Computed values

| Compound | System | Method | Remark | Result |
|---|---|---|---|---|
| α-cristobalite SiO2(101) with 4.9 OCH3 per nm² | surface O atom (bonded to H and Si; donating an H bond to N; 0.8 Å below the adsorbate-free surface's top heavy atom) beside reacted aniline (split into C7H9N (with CH3 from the slab, with no bond to the surface) and H (on O)), coverage 0.61 per nm² | r2SCAN ΔSCF on r2SCAN+rVV10 geometries | its lab check passed, but had no case like this; other products may be lower | O 1s BE (vs. E_vac of the adsorbate-free surface, one-point calibration to experiment) 536.31 eV; O 1s binding energy shift relative to the substrate peak -0.54 eV; initial-state contribution to the O 1s core-level shift relative to the substrate peak -0.67 eV; O 1s core-level shift from the substrate line (final-state part only) 0.13 eV |
| HfO2 (amorphous, 6.7 surface OH per nm²) | surface O atom (bonded to H and Hf, and to Al of the adsorbate; donating an H bond to O; 0.2 Å below the adsorbate-free surface's top heavy atom) beside the adsorbed product of the step O-AlMe2* + H2O → O-AlMe(OH)* + CH4 (earlier: AlMe3 monomer binds at O-H and loses Me as CH4), surface coverage 0.84 nm⁻² | PBEsol ΔSCF on r2SCAN+rVV10 geometries | its lab check passed, but had no case like this; one small patch, and a learned potential made the glass; the product may have lower forms | O 1s BE (vs. E_vac of the adsorbate-free surface, one-point calibration to experiment) 536.27 eV; O 1s binding energy shift relative to the substrate peak 1.76 eV |